intermetallic Al3Sc in Pm-3m, free-standing wire, 2.03 nm across and running along [110],, 110-atom Al82Sc28 repeat unit
functional: r2SCAN meta-GGA
average bond length change upon relaxation from the ideal cut: 0.0 %
maximum wire width measured from nucleus to nucleus: 20.2 angstrom